Calculated properties

(110)-oriented Si slab with one Si-H bond per top atom, to which 0.8 HCl per nm² is then added, recoil ejection of SiH2 from the surface, T = 0 K, supercell area 1.25 nm², outward normal recoil of the whole SiH2 species, with its Si atom 1.36 Å deeper than the topmost atom and 2 Si–Si bonds to the surface
functional: PBEsol on r2SCAN geometries
remark: the same calculation in r2SCAN missed its lab check on differences between elements' cohesive energies
frozen-atom removal energy (to take neutral SiH2 far away with every atom frozen): 5.30 eV

Ge(100)-(2×1), with one OH and one H on each dimer, and every OH on the same side of the row, recoil ejection of H from the surface, kick along the outward normal to the H atom, which has 1 H-O bond to the surface and is outermost, 1.28 nm² cell at 0 K
functional: RPBE on r2SCAN geometries
remark: the same calculation in r2SCAN missed its lab check on differences between elements' cohesive energies
frozen-atom removal energy (to take neutral H far away with every atom frozen): 4.40 eV

copper (111) (clean starting surface, added oxygen coverage 9.1 nm⁻²), recoil ejection of O from the surface, momentum imparted along the outward normal to the topmost atom, O, held to the surface by 3 O-Cu bonds, 0.66 nm² surface cell at 0 K
functional: DFT-r2SCAN
remark: this method missed its lab check on differences between elements' cohesive energies
frozen-atom removal energy (to take neutral O far away with every atom frozen): 6.37 eV

fluorinated monoclinic HfO2(001) with 7.6 bridging F per nm², recoil ejection of Hf from the surface, kick 50° from the outward normal at a random open azimuth to the Hf atom, which has 4 Hf-O and 2 Hf-F bonds to the surface and lies 1.13 Å below the highest atom, 1.06 nm² cell at 0 K
functional: HSE06 on r2SCAN geometries
remark: not checked against measurements
frozen-atom removal energy (to take neutral Hf far away with every atom frozen): 25.63 eV